Calculations on the V-Cu compound V2Cu (Fmmm) with r2SCAN meta-GGA yield a longest distance from V to its first shell of neighbours of 3.170 Å. With r2SCAN meta-GGA, we obtain for the V-Pd-Au compound VPd4Au3 (Fmmm) ((001) plane strained biaxially by -1%) a longest distance from V to its first shell of neighbours of 2.818 Å. With r2SCAN meta-GGA, we obtain for the Nb-V compound Nb3V (Cmcm) a longest distance from V to its first shell of neighbours of 3.310 Å. Calculations on the lanthanum vanadium oxide LaV2O6 (C2/m) ((010) plane strained biaxially by +1.5%) with DFT (PBEsol) yield a longest distance from V to its first shell of neighbours of 1.955 Å and a strain normal to the (010) plane of -0.425 %. With r2SCAN meta-GGA, we obtain for the Nb-V-Ni compound Nb2VNi (Ama2) (uniaxial strain ∥ [010]: -0.8%) a longest distance from V to its first shell of neighbours of 3.039 Å and a mean transverse strain of 0.261 %. Calculations on the vanadium selenide V3Se4 (P-1) (uniaxial strain ∥ [001]: +1.5%) with DFT (PBEsol) yield a longest distance from V to its first shell of neighbours of 2.813 Å and a mean transverse strain of -0.370 %. With DFT (PBEsol), we obtain for CrV2CN2 (Fmmm) ((001) plane strained biaxially by -1%) a longest distance from V to its first shell of neighbours of 2.220 Å and a strain normal to the (001) plane of 0.653 %. Calculations on BaVAs2O8 (C2/m) (+1% biaxial strain in the (001) plane) with r2SCAN meta-GGA yield a longest distance from V to its first shell of neighbours of 1.956 Å and a strain normal to the (001) plane of -0.548 %. With r2SCAN meta-GGA, we obtain for the vanadium cobalt nickel silicide V4CoNi3Si4 (Pmm2) (at a pressure of 6 GPa) a longest distance from V to its first shell of neighbours of 2.958 Å and a change in volume of -2.985 %. With r2SCAN meta-GGA, we obtain for the vanadium titanium silicide VTiSi4 (F222) ((001) plane strained biaxially by -1.5%) a longest distance from V to its first shell of neighbours of 2.691 Å and a strain normal to the (001) plane of 0.492 %. With DFT (PBEsol), we obtain for the V-Cr-Al compound V2Cr2Al5 (Immm) a longest distance from V to its first shell of neighbours of 2.841 Å. Calculations on the niobium vanadium germanide NbV2Ge6 (C222) with r2SCAN meta-GGA yield a longest distance from V to its first shell of neighbours of 2.821 Å.